r2SCAN+rVV10 gives a sheet of 2H-WTe2 [P63/mmc] (3 layers) a theoretical minimum direct energy gap of 1.023 eV.